{"compound": "ZnAu2Al", "space_group": "Cm", "method": "r2SCAN", "ΔEf [eV atom⁻¹]": -0.3}
{"compound": "Al8PAs3Sb4", "space_group": "R3m, no. 160", "method": "PET-MAD-S 1.6 (machine-learned potential)", "bulk elastic modulus [GPa]": 59}